Task: estimate the PBEsol ΔSCF on r2SCAN+rVV10 geometries result for an O atom (in C6H15O3Si; bonded to C and Si; accepting an H bond from O) of the adsorbed product of the step O-H* + Si(OEt)4 → O-Si(OEt)3* + EtOH on a-SiO2 (4.1 OH/nm²) (coverage 0.69 per nm²) (remark: its lab check passed, but had no case like this; one small patch, and a learned potential made the glass; the surface is metastable, as it has a lower form; the product may have lower forms).
Answer: EB(O 1s) (adsorbate-free surface E_vac = 0, calibrated to one experimental line) 538.23 eV and XPS chemical shift of O 1s from the substrate component 0.07 eV

Q: What does LAK on r2SCAN geometries give for an O atom (bonded to 2 Ga and 2 Zn; to 2 Ga and 1 Zn without the defect; 3.72 Å from the defect) at interstitial H (charge +1; as a hydroxyl; nearest metals Zn at 2.3 Å, Ga at 2.4 Å, Zn at 2.6 Å, Zn at 2.8 Å and Ga at 3.1 Å) in amorphous oxide of Ga and Zn in the atomic ratio 2:1 (remark: such values missed their lab check; a learned potential made the glass)?
A: The electric quadrupole coupling constant C_Q of the O-17 nucleus is -3.85 MHz.

Q: What does RPBE give for Cu_2 on TiN(111) with the next N plane completely substituted by O (unreacted with the surface) (remark: the same calculation in r2SCAN+rVV10 missed its lab check; an idealized termination)?
A: The energy of the heaped or upright form less the flat-lying form is -0.13 eV.

Task: estimate the ωB97M-V//ωB97X-D3(BJ) result for gaseous RuO2 (name: ruthenium dioxide).
Answer: ΔE_elec(triplet − singlet) 0.65 eV

Task: estimate the RPBE ΔSCF on r2SCAN+rVV10 geometries result for a Cl atom (bonded to Al) of intact adsorbed AlMeCl2 on clean (111) surface of rhodium (coverage 1.01 per nm²) (remark: its lab check passed, but had no case like this).
Answer: Cl 2p3/2 BE (vs. EF, one-point calibration to experiment) 198.37 eV

Task: estimate the r2SCAN+rVV10 result for wurtzite GaN with Be on 12.5% of the cation sites and compensating vacancies on 4.17% of the N sites (stress-free, one quasi-random Ga42Be6N46 cell) (remark: not checked against measurements).
Answer: longitudinal bulk acoustic wave velocity along the c axis, open circuit 8.13 km s⁻¹

Task: estimate the RPBE//r2SCAN+rVV10 result for the reaction BuCCH → C6H9* + H* (by C-H scission; BuCCH = 1-hexyne) on bare Ru(0001) (1.01 nm² cell) (remark: r2SCAN+rVV10 missed its lab check on barriers).
Answer: reaction barrier from the adsorbed state 0.70 eV and transition-state level, with the zero of energy at the separated reactants -1.13 eV

Task: estimate the HSE06+rVV10 on r2SCAN+rVV10 geometries result for Ru/1H-WS2 monolayer with one upper-face S monovacancy (one Ru atom, no substrate) (remark: the same calculation in r2SCAN+rVV10 missed its lab check).
Answer: adsorption energy at the most stable site, relative to the isolated atom (positive = bound) 4.70 eV, transition-state energy relative to the isolated atom, for passage through the sheet 0.55 eV, lowest-energy-site energy with respect to an adatom on the pristine monolayer -2.47 eV and saddle-point energy for permeation through the sheet, relative to an adatom on the pristine sheet 2.78 eV